Compound; Space group; Case; Functional; Remark; Result
Sc12Co6Sb; Im-3; -; r2SCAN; the magnetic order is undecided; "largest local moment 0.67 μ_B; saturation magnetic polarisation J_s 0.03 T; spin polarization ratio at the Fermi energy (absolute value) 56 %; lowest energy among non-FM spin configurations, referenced to FM 2 meV per magnetic atom"
(100)-oriented AlSi2As surface; I-42d; -; r2SCAN; -; valence band maximum below the vacuum level 4.88 eV
YbNiRhAs2; P4/nmm; -; r2SCAN; -; "shear modulus of elasticity 46 GPa; E-modulus 123 GPa"
NaTaWSi4As2P6; Pmma; -; r2SCAN; -; formation energy per atom -0.37 eV atom⁻¹
Y2AcSeS3; Cmcm; -; r2SCAN; -; V/N 25.5 Å³ per atom
Sc15VRu8Pt8; F-43m; spin-paired calculation; r2SCAN; -; V/N 16.6 Å³ per atom
CeTb3Se6; R3; -; r2SCAN; -; "shear modulus of elasticity 21 GPa; E-modulus 57 GPa"
MgRu3Os3Al2Si7; P-1; -; r²SCAN+rVV10; -; computed electronic band gap 0.26 eV
(01-18)-oriented Zr3C2O2 surface; R-3m; slab: large; r2SCAN; -; F adsorption energy (r2SCAN) -1.13 eV
Ta5W2C5; P4/nmm; (001) surface, slab: large; r2SCAN; -; "H adsorption energy (r2SCAN) -0.03 eV; S adsorption energy (r2SCAN) -0.52 eV; difference in adsorption energies (H minus S) at the r²SCAN level 0.49 eV"
Be2InAsTe2; Cmc2_1; -; r²SCAN+rVV10; -; formation energy per atom -0.41 eV atom⁻¹
SiSe2; I-42d; -; the study of doping limits (r²SCAN, against HSE06's band edges); -; "lowest Fermi level attainable by p-type doping, referenced to the VBM -0.40 eV; n-type pinning energy below the CBM 0.18 eV; larger of the n-type and p-type doping limits 0.18 eV"
Li2Mg2Hg3Al2S9; Cm; -; r²SCAN+rVV10; -; V/N 22.1 Å³ per atom
KBaSb; F-43m; -; r²SCAN+rVV10; -; V/N 45.9 Å³ per atom
CaMg3Pt2Ga2; P3m1; -; PBEsol; -; "crystal density 6.94 g/cm³; energy relative to the most stable decomposition products 47 meV/atom; DOS(E_F) 0.35 per eV per atom"
CsCe12O24; P2/m; -; r²SCAN+U; -; V/N 15.3 Å³ per atom
(21-30)-oriented Lu2OsAl3 surface; P6_3/mmc; -; r2SCAN; -; WF 3.70 eV
KZn(NH2)2F; Cmcm; -; HSE06; -; formation energy per atom -0.71 eV atom⁻¹
Co2Pt7; P-31m; -; r2SCAN; -; V/N 14.6 Å³ per atom
(100)-oriented Mg3Sc2GeS4 surface; Cm; -; r2SCAN; -; E_surf 0.64 J/m2
Cs2Ba3Mo3Re2O20; I4_1/a; -; r²SCAN, Reuss's bound at 300 K; -; Reuss bulk modulus K_R at room temperature (r2SCAN) 34.8 GPa
ScTaSi2O8; I-4m2; -; r²SCAN0; -; "computed smallest direct gap 6.84 eV; computed band-gap energy (incl. SOC) 6.54 eV; crystal density 5.57 g/cm³; energy relative to the most stable decomposition products 35 meV/atom"
TaPt9Sn2; P-3m1; -; r2SCAN; -; incompressibility 235 GPa
Ho6Ir5; Immm; neutral holmium-site vacancy, under holmium-rich conditions; r2SCAN; -; energy of formation 3.31 eV
Ti4RuO10; P42/mnm; -; r2SCAN; -; "shear modulus of elasticity 107 GPa; E-modulus 276 GPa"
Mg5Cd24SnSe30; C2; -; HSEsol; -; computed band-gap energy (incl. SOC) 0.89 eV
CsTbMgTe3; Cmcm; (010) surface, atoms: as cut, against: Si; r²SCAN+rVV10; 4f levels left out; "ionization potential (semilocal DFT) 2.54 eV; electron affinity χ from a semilocal functional 0.56 eV; E_c − E_c(Si) at the semilocal DFT level 4.01 eV; semilocal valence band offset E_v(Si) − E_v(material) -2.77 eV; limiting carrier injection barrier from silicon without a hybrid functional -2.77 eV"
Gd2IrTe; Pnma; -; r²SCAN+rVV10; -; incompressibility 78 GPa
Rb2CaCdF6; P4/mbm; -; r2SCAN; -; incompressibility 56 GPa
Ca2PbSnSi2O10; P-1; -; r2SCAN; -; "shear modulus of elasticity 58 GPa; E-modulus 150 GPa"
Cr2ZrTe4; C2/m; -; r²SCAN+rVV10; -; total magnetic moment per atom 1.10 μ_B/atom
CsLa2CuSe4; Cmcm; -; HSE06; -; computed smallest direct gap 1.85 eV